Calculated properties

compound & symmetry & case & theory & result \\
\hline
Y3Sc2SiTe5 & C2/m & - & MACE-MPA-0 (machine-learned potential) & isotropic shear modulus μ (Hill approximation) 31.59 GPa; aggregate Young's modulus Y (VRH) 77.67 GPa; max. Γ phonon freq. (computed cell) 282.9 cm-1; mixing energy relative to Sc5SiTe5 and Y5SiTe5 in the C2/m structure 11.67 meV atom⁻¹; isotropic Poisson ratio (VRH) 0.229; longitudinal wave velocity of the polycrystalline aggregate 4.178 km s⁻¹ \\
Ba2GeO4 & #139 & - & DD-r2SCANH & calculated largest energy gap near the Fermi level 5.193 eV; calculated E_gap (HOMO-LUMO) 5.193 eV \\
NbMo4 & I4/m & (101) surface, 8.6 Å film & HSE06 & average DOS within approximately ±0.2 eV of the Fermi level 0.581 states/eV per atom \\
GaAl2ZnTi2 & #10 & - & HSE12s & cell volume per atom 15.5 Å3/atom \\